* MgTiN2 in R-3m: r²SCANh E_f -1.6 eV atom⁻¹